DFT results

Calculations on the reaction MoO2(acac)2 → C10H13MoO6* + H* (by C-H scission; MoO2(acac)2 = bis(acetylacetonato)dioxomolybdenum) on bare (110) face of molybdenum (1.54 nm² cell, gas at 10 Pa) with transition-state theory on r²SCAN+rVV10 (remark: this method missed its lab check on sticking probabilities; other bonds change too; the adsorbed molecule has a nearly broken bond) yield a log10 of the net turnover frequency in s⁻¹ at 150 °C, neglecting competing reactions of 4.2, a log10 of the net turnover frequency in s⁻¹ at 250 °C, neglecting competing reactions of 4.1, a log10 of the net turnover frequency in s⁻¹ at 350 °C, neglecting competing reactions of 4.1 and a log10 of the net turnover frequency in s⁻¹ at 450 °C, neglecting competing reactions of 4.0.
With transition-state theory on rev-vdW-DF2//r²SCAN+rVV10, we obtain for the reaction O-H* + Ru(tmm)(CO)3 → O-Ru(CO)3(tmm·H)* (Ru(tmm)(CO)3 = tricarbonyl(trimethylenemethane)ruthenium) at a full inhibitor layer of acetic acid (bound by AcOH + OH* → C2H3O2* + H2O; 3.4 per nm²) on a-SiO2 with a surface OH coverage of 4.1 per nm² (1.45 nm² cell, gas at 10 Pa) (remark: not checked against measurements; an unconfirmed saddle; one patch of a glass that a learned potential made; the product can fall back, so it assumes a further step that takes 1 s; the slab has a lower form; with estimated vibrations) a log10 of the net turnover frequency in s⁻¹ at 150 °C, neglecting competing reactions of -27.1, a log10 of the net turnover frequency in s⁻¹ at 250 °C, neglecting competing reactions of -24.6 and a log10 of the net turnover frequency in s⁻¹ at 350 °C, neglecting competing reactions of -23.0.
With transition-state theory on optB88-vdW//r²SCAN+rVV10, we obtain for the reaction Mo(C6H6)2 → Mo(C6H6)* + C6H6 at a full inhibitor layer of aniline (bound by aniline + OH* → C6H6N* + H2O; 4.5 per nm²) on a-Al2O3 with a surface OH coverage of 7.2 per nm² (1.11 nm² cell, gas at 10 Pa) (remark: not checked against measurements; a structure isn't fully relaxed; a surface atom is drawn up, over an unknown barrier; from a constrained structure, not a true saddle; one patch of a glass that a learned potential made; the final products' energy is unknown; the slab has a lower form; with estimated vibrations) a log10 of the net turnover frequency in s⁻¹ at 150 °C, neglecting competing reactions of -105.0, a log10 of the net turnover frequency in s⁻¹ at 250 °C, neglecting competing reactions of -84.7 and a log10 of the net turnover frequency in s⁻¹ at 350 °C, neglecting competing reactions of -71.0.
Calculations on the reaction RuO4 → RuO4* (between the inhibitors) at a full inhibitor layer of hexafluoroacetylacetone (enol) (bound by Hhfac → C5HO2F6* + ½ H2; 2.5 per nm²) on bare Ru(0001) (1.57 nm² cell, gas at 10 Pa) with transition-state theory on rev-vdW-DF2//r²SCAN+rVV10 (remark: not checked against measurements; from a constrained structure, not a true saddle; the top may be a constrained point on the way into the layer; with estimated vibrations) yield a log10 of the net turnover frequency in s⁻¹ at 150 °C, neglecting competing reactions of -5.2, a log10 of the net turnover frequency in s⁻¹ at 250 °C, neglecting competing reactions of -4.1 and a log10 of the net turnover frequency in s⁻¹ at 350 °C, neglecting competing reactions of -3.3.
With transition-state theory on r²SCAN+rVV10, we obtain for the reaction Ru(tmm)(CO)3 → Ru(tmm)(CO)2* + CO (Ru(tmm)(CO)3 = tricarbonyl(trimethylenemethane)ruthenium) at a full inhibitor layer of trimethoxy(propyl)silane (bound by Si(nPr)(OMe)3 + H* → SiC5H13O2* + CH4O; 2.3 per nm²), less one molecule per cell, on hydroxylated (-111) surface of monoclinic ZrO2, with 4.5 bridging OH groups per nm² (1.33 nm² cell, gas at 10 Pa) (remark: not checked against measurements; with estimated vibrations) a log10 of the net turnover frequency in s⁻¹ at 150 °C, neglecting competing reactions of -10.9, a log10 of the net turnover frequency in s⁻¹ at 250 °C, neglecting competing reactions of -8.7 and a log10 of the net turnover frequency in s⁻¹ at 350 °C, neglecting competing reactions of -7.3.
Calculations on the reaction N-H* + Hf(OtBu)4 → N-Hf(OtBu)3* + tBuOH (Hf(OtBu)4 = tetrakis(tert-butoxo)hafnium) at a full inhibitor layer of acetylacetone (enol) (bound by Hacac + NH2* → C5H7O2* + NH3; 3.4 per nm²), less one molecule per cell, on a-Si3N4 with 4.3 NH2/nm² and 4.3 NH/nm² (1.16 nm² cell, gas at 10 Pa) with transition-state theory on r²SCAN+rVV10 (remark: not checked against measurements; a higher saddle may lie on the way; crowded by its periodic images; its edge-sharing tetrahedra may be unusually reactive; one patch of a glass that a learned potential made; the slab has a lower form; with estimated vibrations) yield a log10 of the net turnover frequency in s⁻¹ at 150 °C, neglecting competing reactions of -37.5, a log10 of the net turnover frequency in s⁻¹ at 250 °C, neglecting competing reactions of -31.7 and a log10 of the net turnover frequency in s⁻¹ at 350 °C, neglecting competing reactions of -27.7.
Calculations on the reaction Ru(tmm)(CO)3 → Ru(CO)3* + tmm* (Ru(tmm)(CO)3 = tricarbonyl(trimethylenemethane)ruthenium) on bare (110) face of tungsten (1.13 nm² cell, gas at 10 Pa) with transition-state theory on rev-vdW-DF2//r²SCAN+rVV10 (remark: this method missed its lab check on sticking probabilities; a higher saddle may lie on the way; the adsorbed molecule has a nearly broken bond; the product can fall back, so it assumes a further step that takes 1 s; with estimated vibrations) yield a log10 of the net turnover frequency in s⁻¹ at 150 °C, neglecting competing reactions of 2.1, a log10 of the net turnover frequency in s⁻¹ at 250 °C, neglecting competing reactions of 2.6, a log10 of the net turnover frequency in s⁻¹ at 350 °C, neglecting competing reactions of 2.2 and a log10 of the net turnover frequency in s⁻¹ at 450 °C, neglecting competing reactions of 1.9.
With transition-state theory on r²SCAN+rVV10, we obtain for the reaction OH* + EtOH → OEt* + H2O (EtOH = ethanol) on TiN(111), with a full layer of O in the places of the next N, and H on one O in three (0.93 nm² cell, gas at 10 Pa) (remark: this method missed its lab check on sticking probabilities) a log10 of the net turnover frequency in s⁻¹ at 150 °C, neglecting competing reactions of -18.5, a log10 of the net turnover frequency in s⁻¹ at 250 °C, neglecting competing reactions of -15.0, a log10 of the net turnover frequency in s⁻¹ at 350 °C, neglecting competing reactions of -12.6 and a log10 of the net turnover frequency in s⁻¹ at 450 °C, neglecting competing reactions of -10.9.
With transition-state theory on rev-vdW-DF2//r²SCAN+rVV10, we obtain for the reaction O-H* + Hf(NMe2)4 → O-Hf(NMe2)3* + HNMe2 (Hf(NMe2)4 = tetrakis(dimethylamido)hafnium) at a full inhibitor layer of ethanethiol (bound by EtSH + OH* → C2H5S* + H2O; 3.3 per nm²), less one molecule per cell, on a-HfO2 with a surface OH coverage of 6.7 per nm² (1.19 nm² cell, gas at 10 Pa) (remark: not checked against measurements; an unconfirmed saddle; one patch of a glass that a learned potential made; the separated products may be too high; with estimated vibrations) a log10 of the net turnover frequency in s⁻¹ at 150 °C, neglecting competing reactions of 4.1, a log10 of the net turnover frequency in s⁻¹ at 250 °C, neglecting competing reactions of 4.0 and a log10 of the net turnover frequency in s⁻¹ at 350 °C, neglecting competing reactions of 3.2.
With transition-state theory on rev-vdW-DF2//r²SCAN+rVV10, we obtain for the reaction MoCl5 → MoCl4* + Cl* at a full inhibitor layer of butanethiol (bound by BuSH + OH* → C4H9S* + H2O; 5.7 per nm²) on (0001) surface of wurtzite CoO bearing 5.7 bridging OH groups per square nanometre, representing cobalt native oxide (1.40 nm² cell, gas at 10 Pa) (remark: not checked against measurements; a higher saddle may lie on the way; a surface atom is drawn up, over an unknown barrier; from a constrained structure, not a true saddle; its electronic state is in doubt; other bonds change too; the product can fall back, so it assumes a further step that takes 1 s; the top may be a constrained point on the way into the layer; this method nearly closes the oxide's gap; with estimated vibrations) a log10 of the net turnover frequency in s⁻¹ at 250 °C, neglecting competing reactions of -15.7, a log10 of the net turnover frequency in s⁻¹ at 400 °C, neglecting competing reactions of -12.2 and a log10 of the net turnover frequency in s⁻¹ at 550 °C, neglecting competing reactions of -11.2.
Calculations on the reaction Ta(NMe2)5 → Ta(NMe2)4* + NMe2* (Ta(NMe2)5 = pentakis(dimethylamido)tantalum) at a full inhibitor layer of acetic acid (bound by AcOH → C2H3O2* + ½ H2; 6.7 per nm²), less one molecule per cell, on bare Cu(111) (1.48 nm² cell, gas at 10 Pa) with transition-state theory on r²SCAN+rVV10 (remark: not checked against measurements; a surface atom is drawn up, over an unknown barrier; no saddle was found; the inhibitors move aside, over an unknown barrier; the product can fall back, so it assumes a further step that takes 1 s; the products lie above the transition state; with estimated vibrations) yield a log10 of the net turnover frequency in s⁻¹ at 150 °C, neglecting competing reactions of -42.5, a log10 of the net turnover frequency in s⁻¹ at 250 °C, neglecting competing reactions of -37.2 and a log10 of the net turnover frequency in s⁻¹ at 350 °C, neglecting competing reactions of -33.6.
With transition-state theory on optB88-vdW//r²SCAN+rVV10, we obtain for the reaction aniline → NHPh* + H* (by N-H scission) on bare (111) face of rhodium (0.99 nm² cell, gas at 10 Pa) (remark: r2SCAN+rVV10 missed its lab check on sticking probabilities; assumes that the H is carried off; its electronic state is in doubt; r2SCAN+rVV10's magnetism here may be an artefact) a log10 of the net turnover frequency in s⁻¹ at 150 °C, neglecting competing reactions of 2.6, a log10 of the net turnover frequency in s⁻¹ at 250 °C, neglecting competing reactions of 4.2, a log10 of the net turnover frequency in s⁻¹ at 350 °C, neglecting competing reactions of 4.3 and a log10 of the net turnover frequency in s⁻¹ at 450 °C, neglecting competing reactions of 4.3.